{"compound": "solid Ga(hmds)(C7H13N)H2 (C7H13N has SMILES C1CN2CCC1CC2)", "system": "molecular crystal, space group P21/c, Z = 4 in the primitive cell", "method": "r²SCAN+rVV10//rev-vdW-DF2", "remark": "the same calculation in rev-vdW-DF2 missed its lab check on differences between like compounds", "static sublimation energy (no vibrations) [kJ/mol]": 129.5, "sublimation enthalpy at 298 K (estimated as the static energy minus 2RT) [kJ/mol]": 124.6}
{"compound": "diamond-cubic Ge", "system": "substitutional N dopant (N_Ge)", "method": "DFT-r2SCAN", "remark": "this charge state isn't settled", "distance from the N atom to its nearest neighbour, Ge (charge -1) [Å]": 2.11, "displacement of the N atom from the lattice site (charge -1) [Å]": 0.02}
{"compound": "P at the Σ11 (113) symmetric tilt boundary about [1-10] in fcc Rh", "system": "interstitial solute, areal density 2.78 nm⁻²", "method": "LAK + Landauer transport", "remark": "the same calculation in r2SCAN missed its lab check on pure metals' clean boundaries; may not be converged", "specific resistance added to the clean boundary's [fΩ m²]": 0.099, "specific resistance [fΩ m²]": 0.285, "mean electron reflection probability [%]": 40.4, "Landauer conductance per area [×10¹⁵ S/m²]": 1.420}
{"compound": "CH3C(CH2)CH3 adsorbed on the Cu(111) surface", "method": "r²SCAN+rVV10//rev-vdW-DF2", "remark": "the same calculation in rev-vdW-DF2 missed its lab check on binding energies", "harmonic free energy of adsorption at 10 Pa (200 °C) [eV]": 0.44, "harmonic free energy of adsorption at 10 Pa (300 °C) [eV]": 0.67, "harmonic free energy of adsorption at 10 Pa (400 °C) [eV]": 0.90}